Simulation summary

bare β-Si3N4(0001), band of the symmetric C-H stretch of CH3 bonded to Si (one mode per cell) at the reacting site after the step SiMe3(NMe2) → SiMe3* + NMe2*, 1.5 nm² cell / GGA-PBEsol (remark: such values missed their lab check in r2SCAN+rVV10; the product may have lower forms) / harmonic wavenumber: 2954 1/cm
zinc-blende GaAs in F-43m, Ga on As's site next to Te on As's site, in its lowest form at each charge / r²SCAN / defect relaxation volume for q = 0: 17.0 Å³ / (dE_f/dε_∥)_min over orientations, (001) biaxial strain, tension positive, q = 0: -96 meV/% / maximum dE_f/dε over defect orientations for biaxial tensile strain in the (001) plane, charge state 0: -71 meV/% / dE_f/dε for uniaxial stress ∥ [110] (ε > 0 in tension, q = 0, min. over orientations): -63 meV/% / highest slope of formation energy vs. tensile strain among defect orientations, uniaxial stress along [110], charge 0: -7 meV/%
B1 MgO, substitutional Re on the Mg site, N↑ − N↓ equivalent to 2 μB at q = +1 and 1 μB at q = 0 / HISS (remark: such values missed their lab check) / vertical emission energy for recombination of a conduction band electron with the defect in charge state +1: 1.22 eV / vertical electron photoionization energy of the defect in charge state 0: 3.77 eV / vertical emission energy for radiative hole capture at charge state 0: 4.04 eV / vertical optical transition energy for hole ionization at q = +1: 6.59 eV
monoclinic HfO2, substitutional La on the Hf site neighboring a Cu interstitial defect, charge -1, spin 1/2, about C1 symmetry, nucleus: Hf with 7 O at 2.10 to 2.26 Å and 1 Cu at 2.69 Å, 2.69 Å from the atom with the most spin / PBEsol on HSE06 geometries (remark: hardly checked against measurements for such a metal; this charge is never the stable one; the orbital term is left out, and may be large; the isotropic part lacks core polarization) / A_iso(¹⁷⁷Hf): 0.88 MHz / ¹⁷⁷Hf anisotropic hyperfine parameter b (A∥ = a + 2b): 3.33 MHz
In-Ga-Zn oxide (amorphous, 3:2:1 metal atomic ratio), O atom (bonded to 4 In; to 3 In without the defect; 3.58 Å from the defect) at an O vacancy (charge +2; the missing O was bonded to 2 In, 1 Ga and 1 Zn; nearest metals Ga at 2.0 Å, In at 2.1 Å, Zn at 2.2 Å, In at 2.2 Å and In at 3.4 Å) / HSE06 on r2SCAN geometries (remark: such values missed their lab check; a learned potential made the glass) / ¹⁷O QCC (C_Q): 2.15 MHz
a Si dangling bond (backed by three Si) near the interface of HfO2 on Si(001), 0.6 Å into the Si from interface 1, the upper (001) face of Si against HfO2, total charge 0, reaction: Si• + HCl → Si-Cl + H / LC-ωPBE (remark: one path at one site in one model; the bonds that change differ from those named; the released atom ends up bonded, not free; not checked against measurements) / forward energy barrier: 0.12 eV / reverse barrier: 1.75 eV / reaction energy (negative = exothermic): -1.63 eV
monoclinic ZrO2 in P21/c, Ga on Zr's site next to a vacancy of O, charge 0, spin 1/2, on the O site with 3 Zr at a mean 2.09 Å, about C1 symmetry, nucleus: Zr with 7 O at 2.06 to 2.29 Å, 3.4 Å from the atom with the most spin / HSE06 (remark: hardly checked against measurements for such a metal; this charge is never the stable one; much of the isotropic part may be the PAW potential's error; the isotropic part is numerically unsure by about 3 MHz; the orbital term is left out, and may be large; the isotropic part lacks core polarization) / isotropic hyperfine parameter a for zirconium-91: -9.69 MHz
Sn-alloyed SrHfO3 perovskite with 2 Sn on the Hf sublattice per 8 formula units, single-domain crystal at 0 K modeled by one zero-stress SQS, strain held fixed, space group P21/m, pseudocubic lattice constants a ≤ b ≤ c / GGA-PBEsol (remark: not checked against measurements) / large-signal εr (E ∥ a, ±1 MV/cm): 27.2 / induced polarization along the a axis at E = 1 MV/cm: 2.32 μC/cm2 / energy storage density at 1 MV/cm along the a axis: 1.16 J/cm³
F interstitial in amorphous Ga2O3, site where it relaxes to a fluoride ion in charge state -1, F coordinated to two Ga atoms at 1.86 and 1.99 Å, EF at the CBM, relative to ½F2 / HSE06 (relaxed in HSE06) (remark: a learned potential made the glass; not checked against measurements; one site in one model) / formation energy in charge state -1: -4.06 eV
In-Ga-Zn oxide (amorphous, 2:3:1 metal atomic ratio), In atom (bonded to 5 O; 3.46 Å from the defect) at an O vacancy holding one H (charge +1; as H on metal; the missing O was bonded to 1 In, 2 Ga and 1 Zn; nearest metals Ga at 1.8 Å, Zn at 2.2 Å, In at 2.4 Å, Ga at 3.1 Å and Zn at 3.5 Å) / r²SCAN (remark: not checked against measurements; a learned potential made the glass; includes a lasting rearrangement of the glass; without the cell's charged background, about 0.2 eV higher per unit of positive charge; with the core hole its sign may differ) / initial-state In 1s binding energy relative to the average for indium in the defect-free film: 0.18 eV / change in the atom's initial-state In 1s binding energy on introducing the defect: 0.04 eV
w-AlN, substitutional Na on the Al site, total magnetization (μB): 2 for q = 0, 1 for q = -1, metastable minimum for q = -1 / HISS (remark: this method missed its lab check) / E(0/-) - E_VBM: 1.85 eV / E_CBM - E(0/-): 4.77 eV
HCOOH(ad) → COOH(ad) + H(ad) on Cp/Ir(211) (Cp precoverage 1.6 × 10¹⁴ cm⁻²), simulation cell of 1.82 nm² in the surface plane / r2SCAN+rVV10//rev-vdW-DF2 (remark: the same calculation in rev-vdW-DF2 missed its lab check on clean surfaces' barriers; the clean surface's cell may differ in width; the clean surface's value is doubtful) / change in transition-state energy from the clean surface, with both energies relative to the gas: 0.11 eV
Ta in Im-3m, free-standing 2.04 nm diameter [100] nanowire, 60 atoms per repeat / PBEsol on rescaled r2SCAN geometries (remark: this method missed its lab check on elements' work functions) / workfunction ϕ: 4.21 eV
first transition state in the aqueous cleavage of the Si-O bond of Si(OH)3-OC2H5 (a cluster model of deposited SiO2) by HF, 3 further explicit waters, etchant at 1 mol/L, associative path; at this point: Si-F forms / ωB97M-V/SMD//B3LYP-D4 / WBI of the Si–O bond to the leaving group: 0.66 / intrinsic atomic orbital (IAO) charge on the Si center: 1.91 e / leaving-oxygen IAO charge: -0.79 e / Wiberg bond index of the forming Si–F bond: 0.22
4H-SiC(0001), with one H on each top Si atom, after replacing 6.1 H per nm² by Br, reaction H(surface) + HBr(g) → Br(surface) + H2(g), 0.98 nm² cell / RPBE//r2SCAN+rVV10 (remark: r2SCAN+rVV10 missed its lab check on metals; on the hexagonally stacked one of this polytype's two terraces) / average reaction energy from zero to this coverage: -0.29 eV / mean reaction energy between 3.1 nm⁻² and this coverage: -0.03 eV
SiH2I2* → SiH2I* + I* on CoSi(100) (Co/Si-terminated) with 0.6 nm⁻² of preadsorbed 1,4-diisopropyl-1,4-diazabutadiene, 1.56 nm² cell, iPr-dad: 1,4-diisopropyl-1,4-diazabutadiene / RPBE//rev-vdW-DF2 (remark: the clean surface's value is doubtful; the clean surface's cell may differ in width) / change in transition-state energy from the clean surface, with both energies relative to the gas: 0.19 eV
amorphous In2O3, O atom (bonded to 4 In; 3.04 Å from the defect) at an O vacancy holding one H (charge +1; as H on metal; the missing O was bonded to 4 In; nearest metals In at 2.1 Å, In at 2.1 Å, In at 2.4 Å, In at 2.5 Å and In at 3.5 Å) / HSE06 on r2SCAN geometries (remark: such values missed their lab check; a learned potential made the glass) / ¹⁷O QCC (C_Q): 1.37 MHz
dangling bond on a silicon atom with two Si and one O nearest neighbors, in the vicinity of the Al2O3/Si(001) interface, 0.6 Å into the Si from interface 1, the upper (001) face of Si against Al2O3, total charge 0, reaction: Si-H + NH3 → Si-NH2 + H2 / RPBE + transition-state theory with a kT/h prefactor (remark: one path at one site in one model; the bonds that change differ from those named; not checked against measurements) / log10 kf (kf in s⁻¹, ZPE-corrected) at 125 °C: 2.6 / log10 kf (kf in s⁻¹, ZPE-corrected) at 400 °C: 7.1
Al3Sc in Pm-3m, randomly placed Ag atoms on Al sites, 5.8 per 100 lattice sites, or 8% of the Al sites, atoms at rest, averaged over directions / PBEsol + Kubo-Greenwood / ρ0: 33.6 μΩ-cm / concentration-normalised residual resistivity of the defects: 5.8 μΩ cm per % of sites
Pca2₁ ZrO2 with 6.25% Ho on cation sites, compensated by vacancies on 1.56% of O sites, σ = 0, Zr30Ho2O63 SQS (one configuration), monodomain, direction 1 = longest axis, direction 3 = +P defined from the fluorite structure / GGA-PBEsol (remark: not checked against measurements) / elastic stiffness C44: 76 GPa / elastic stiffness C55: 72 GPa / elastic stiffness C66: 106 GPa
wurtzite AlN alloyed with Ca and Hf at 8.33% and 8.33% of the cation sites, respectively, ε = -3% (biaxial), (0001) film, Al40Ca4Hf4N48 SQS supercell, collective wurtzite-to-wurtzite inversion via the layered-hexagonal geometry / LDA (remark: the same calculation in r2SCAN+rVV10 missed its lab check; real films switch at far lower fields) / intrinsic switching field from the maximum slope of the energy path, forward: 44.6 MV/cm / homogeneous-switching coercive field from the path's steepest slope, backward: 41.8 MV/cm
diffusion of Ar along the fcc Rh Σ5 (310)[001] symmetric tilt GB / GGA-PBEsol (remark: the same calculation in r2SCAN missed its lab check; may depend on the cell's width) / activation energy for migration of the Ar interstitial or interstitialcy along [001]: 1.60 eV
In-Ga-Zn oxide (amorphous, 1:3:2 metal atomic ratio), Ga atom (with a share of the trapped electrons; neighbours O at 1.87, 1.88 and 1.92 Å; nearest metal Ga at 2.39 Å; 1.69 Å from the defect) at an O vacancy (charge 0; the missing O was bonded to 2 Ga and 1 Zn; nearest metals Ga at 1.7 Å, Ga at 1.7 Å, Zn at 2.8 Å, Ga at 3.2 Å and Ga at 3.3 Å) / r²SCAN (remark: not checked against measurements; a learned potential made the glass; with the core hole its sign may differ) / initial-state Ga 1s binding energy relative to the average for gallium in the defect-free film: 0.21 eV / change in the atom's initial-state Ga 1s binding energy on introducing the defect: 0.17 eV
Cl-terminated Si0.5Ge0.5(100)-(2×1) with one Cl per dimer atom, etch step (*Si)GeCl3 → *SiCl + GeCl2(g) (GeCl2 leaving; once the site has reacted with 2 HCl), on the Ge atom starting with three Ge–Cl bonds (2.15, 2.15, 2.15 Å) and one Ge–Si bond (2.43 Å), rupture of the 2.15 and 2.43 Å bonds, 1.22 nm² per cell / r2SCAN+rVV10 (remark: this method missed its lab check on barriers; includes the strain of a crowded layer; one random arrangement of the alloy) / ΔE‡: 0.87 eV